tetragonal La5ScZn4 in P4/mmm, No. 123
functional: r2SCAN
dNN(La–Zn): 3.19 angstrom
dNN(La–Sc): 3.50 angstrom